DFT results

With DFT-r2SCAN, we obtain for TaWCoBi [Cmcm] a formation energy per atom of 0.01 eV/atom.

With DFT-r2SCAN, we obtain for Ca3SbN [P63/mmc, no. 194] a formation energy per atom of -1.29 eV/atom.